We ran PBE on IrMn (space group P4/mmm) (+3% uniaxial deformation along [110]) (remark: doubtful) and found that its maximum spin magnetic moment on a single atom is 1.252 μB.
We ran SevenNet-0 (machine-learned potential) on SbIn3O6 (space group R3) and found that its lowest optical-branch frequency at the BZ center (negative for an imaginary mode) is 108.2 cm^-1.